With rev-vdW-DF2//r²SCAN+rVV10, we obtain for methanesulfonic acid adsorbed on a-SiO2 with an OH site density of 4.1 sites/nm² (simulation cell cross-section 1.45 nm²) (remark: not checked against measurements; one patch of a glass that a learned potential made; the slab has a lower form) a non-dissociative adsorption energy (negative if bound) of -1.16 eV.
Calculations on trimethoxy(propyl)silane adsorbed on bare W(110) (1.13 nm² cell) with RPBE//r²SCAN+rVV10 (remark: not checked against measurements; the adsorbed molecule has a nearly broken bond) yield a non-dissociative adsorption energy (negative if bound) of 0.16 eV.
Calculations on dicarbonyl(cyclopentadienyl)cobalt adsorbed on a full inhibitor layer of bis(dimethylamino)dimethylsilane (bound by SiMe2(NMe2)2 → SiC6H17N2* + ½ H2; 1.9 per nm²) on bare Ru(0001) (1.57 nm² cell) with optB88-vdW//r²SCAN+rVV10 (remark: not checked against measurements; it binds more strongly between the inhibitors) yield a non-dissociative adsorption energy (negative if bound) of -0.66 eV.